Calculated properties

According to TASK on r2SCAN geometries, 4H-SiC (space group P6₃mc) in which Mg replaces 6.25% of the Si atoms (3.0×10²¹ cm⁻³) (charge-neutral periodic doping, quasicubic site bonded to 4 carbon atoms, cell fixed to the undoped r2SCAN lattice, dopant site symmetry 3m, no spin-orbit interaction) (remark: not checked against measurements; another form is close in energy, and other methods may prefer it; the valence band edge is ill-defined) has a calculated average energy of the lowest minority-spin dopant band in the gap above the VB edge of 0.68 eV, a calculated bottom of the lowest-lying minority-spin impurity band within the bandgap, relative to the VBM of 0.28 eV, a calculated upper edge of the lowest minority-spin in-gap impurity band above the VBM of 1.56 eV, an occupancy of the lowest minority-spin impurity band in the band gap of 1.0 %, a fraction on Mg of the lowest minority-spin impurity band in the gap of 8 % and a site-projected weight on the neighbors of Mg (lowest in-gap impurity band, minority spin) of 62 %.
At the TASK on r2SCAN geometries level, heavily thallium-doped 3C-SiC (F-43m, doping concentration 1.5×10²¹ cm⁻³, 3.12% C-site substitution) (periodically repeated neutral dopants, lattice constants fixed at the undoped r2SCAN values, no SOC) (remark: not checked against measurements) shows a calculated average energy of the lowest minority-spin dopant band in the gap above the VB edge of 1.76 eV, a calculated bottom of the lowest-lying minority-spin impurity band within the bandgap, relative to the VBM of 1.62 eV, a calculated upper edge of the lowest minority-spin in-gap impurity band above the VBM of 2.12 eV, an occupancy of the lowest minority-spin impurity band in the band gap of 98 %, a fraction on Tl of the lowest minority-spin impurity band in the gap of 30 % and a site-projected weight on the neighbors of Tl (lowest in-gap impurity band, minority spin) of 25 %.